the gas-phase reaction Mo(cyclo[CH2CHCHCHCHCHCH])(CO)2 + cyclo[NHSiH2NHSiH2] → MoH(cyclo[CH2CHCHCHCHCHCH])(cyclo[NSiH2NHSiH2])(CO)2, second reactant: a molecular model of a silazane ring of two Si; surface modeled: silicon nitride | transition-state theory with Eckart tunneling on ωB97M-V//ωB97X-D3(BJ) (remark: not checked against measurements; a structure keeps a stray imaginary mode) | log10 k_HPL at 100 °C (k in cm³/molecule/s) -16.5 | log10 k_HPL at 200 °C (k in cm³/molecule/s) -16.3 | log10 k_HPL at 300 °C (k in cm³/molecule/s) -16.1 | log10 k_HPL at 400 °C (k in cm³/molecule/s) -15.9
gas-phase reaction Mo(N(CH3)2)4 + SiH3NHSiH3 → Mo(N(SiH3)2)(N(CH3)2)3 + HN(CH3)2, second reactant: a molecular model of an imide bridge; surface modeled: silicon nitride | transition-state theory with Eckart tunneling on PBE0-D3(BJ)//ωB97X-D3(BJ) (remark: not checked against measurements) | log10 k_HPL at 100 °C (k in cm³/molecule/s) -21.5 | log10 k_HPL at 200 °C (k in cm³/molecule/s) -20.3 | log10 k_HPL at 300 °C (k in cm³/molecule/s) -19.5 | log10 k_HPL at 400 °C (k in cm³/molecule/s) -18.9
gas-phase reaction Mo(MeCp)(CO)(NO) + Si(OH)2(OSiH3)2 → MoH(OSi(OH)(OSiH3)2)(MeCp)(CO)(NO), second reactant: a molecular model of a geminal silanol; surface modeled: silica | transition-state theory with Eckart tunneling on r2SCAN-D4//ωB97X-D3(BJ) (remark: not checked against measurements; overstated, as the saddle lies below the reactants) | log10 k_HPL at 100 °C (k in cm³/molecule/s) -10.6 | log10 k_HPL at 200 °C (k in cm³/molecule/s) -12.0 | log10 k_HPL at 300 °C (k in cm³/molecule/s) -13.0 | log10 k_HPL at 400 °C (k in cm³/molecule/s) -13.6
gas-phase reaction HCl + SiH(NH2)3 → H2 + SiCl(NH2)3, second reactant: a molecular model of a hydride on nitride; surface modeled: silicon nitride | transition-state theory with Eckart tunneling on PBE0-D3(BJ)//ωB97X-D3(BJ) (remark: not checked against measurements) | log10 k_HPL at 100 °C (k in cm³/molecule/s) -24.5 | log10 k_HPL at 200 °C (k in cm³/molecule/s) -22.2 | log10 k_HPL at 300 °C (k in cm³/molecule/s) -20.7 | log10 k_HPL at 400 °C (k in cm³/molecule/s) -19.5
gas-phase reaction between SiH₂Cl₂ and NH₂ yielding SiHCl₂ and NH₃ by abstraction | transition-state theory with Eckart tunneling on PBE0-D3(BJ)//ωB97X-D3(BJ) | log10 k_HPL at 100 °C (k in cm³/molecule/s) -12.8 | log10 k_HPL at 200 °C (k in cm³/molecule/s) -12.7 | log10 k_HPL at 300 °C (k in cm³/molecule/s) -12.7 | log10 k_HPL at 400 °C (k in cm³/molecule/s) -12.6
the gas-phase reaction Hf(MeCp)2(CH3)2 + cyclo[OSiH2OSiH2OSiH2] → Hf(OSiH2OSiH2OSiH2CH3)(MeCp)2(CH3), second reactant: a molecular model of a siloxane ring of three Si; surface modeled: silica | transition-state theory with Eckart tunneling on ωB97M-V//ωB97X-D3(BJ) (remark: not checked against measurements) | log10 k_HPL at 100 °C (k in cm³/molecule/s) -27.4 | log10 k_HPL at 200 °C (k in cm³/molecule/s) -25.3 | log10 k_HPL at 300 °C (k in cm³/molecule/s) -23.9 | log10 k_HPL at 400 °C (k in cm³/molecule/s) -22.9
homogeneous gas reaction Ti(CH₃)Cl₃ + H → Ti(CH₃)Cl₂ + HCl (abstraction by H) | transition-state theory with Eckart tunneling on r2SCAN-D4//ωB97X-D3(BJ) (remark: not checked against measurements; a far lower saddle may exist) | log10 k_HPL at 100 °C (k in cm³/molecule/s) -9.6 | log10 k_HPL at 200 °C (k in cm³/molecule/s) -9.7 | log10 k_HPL at 300 °C (k in cm³/molecule/s) -9.8 | log10 k_HPL at 400 °C (k in cm³/molecule/s) -9.8
the gas-phase reaction HfCpCl3 + cyclo[NHSiH2NHSiH2] → Hf(NHSiH2NHSiH2(cyclo[CHCHCHCHCH]))Cl3, second reactant: a molecular model of a silazane ring of two Si; surface modeled: silicon nitride | transition-state theory with Eckart tunneling on r2SCAN-D4//ωB97X-D3(BJ) (remark: not checked against measurements; another of the model's groups binds in the highest saddle, which may lie too low; a structure keeps a stray imaginary mode) | log10 k_HPL at 100 °C (k in cm³/molecule/s) -27.0 | log10 k_HPL at 200 °C (k in cm³/molecule/s) -24.8 | log10 k_HPL at 300 °C (k in cm³/molecule/s) -23.3 | log10 k_HPL at 400 °C (k in cm³/molecule/s) -22.3
the gas-phase protolysis WOCl4 + HI → WOCl3I + HCl | transition-state theory with Eckart tunneling on ωB97M-V//ωB97X-D3(BJ) (remark: this method missed its lab check on rates) | log10 k_HPL at 100 °C (k in cm³/molecule/s) -21.1 | log10 k_HPL at 200 °C (k in cm³/molecule/s) -19.5 | log10 k_HPL at 300 °C (k in cm³/molecule/s) -18.4 | log10 k_HPL at 400 °C (k in cm³/molecule/s) -17.5
the gas-phase reaction SiCl3(CH2CH2CH3) + B(OH)(OSiH3)2 → SiCl2(CH2CH2CH3)(OB(OSiH3)2) + HCl, second reactant: a molecular model of boron's hydroxyl; surface modeled: silica | transition-state theory with Eckart tunneling on ωB97M-V//ωB97X-D3(BJ) (remark: not checked against measurements; part of the path wasn't followed, so the barrier may be higher) | log10 k_HPL at 100 °C (k in cm³/molecule/s) -29.4 | log10 k_HPL at 200 °C (k in cm³/molecule/s) -26.7 | log10 k_HPL at 300 °C (k in cm³/molecule/s) -24.9 | log10 k_HPL at 400 °C (k in cm³/molecule/s) -23.6
the gas-phase reaction Al(CH3)3 + SiH3OH → Al(OSiH3)(CH3)2 + CH4, second reactant: a molecular model of a lone silanol, in its smallest model; surface modeled: silica | transition-state theory with Eckart tunneling on r2SCAN-D4//ωB97X-D3(BJ) (remark: not checked against measurements; overstated, as the saddle lies below the reactants) | log10 k_HPL at 100 °C (k in cm³/molecule/s) -9.6 | log10 k_HPL at 200 °C (k in cm³/molecule/s) -10.3 | log10 k_HPL at 300 °C (k in cm³/molecule/s) -10.9 | log10 k_HPL at 400 °C (k in cm³/molecule/s) -11.4
the gas-phase oxidative addition Ir(acac) + NH3 → IrH(acac)(NH2), acac: acetylacetonate | transition-state theory with Eckart tunneling on PW6B95-D3(BJ)//ωB97X-D3(BJ) (remark: the same calculation in ωB97M-V missed its lab check on rates; in ωB97M-V at 300 °C it's limited by collisions, so only an upper bound; overstated, as the saddle lies below the reactants; may be far slower at low pressure) | log10 k_HPL at 100 °C (k in cm³/molecule/s) -9.3 | log10 k_HPL at 200 °C (k in cm³/molecule/s) -9.2 | log10 k_HPL at 300 °C (k in cm³/molecule/s) -9.2 | log10 k_HPL at 400 °C (k in cm³/molecule/s) -9.2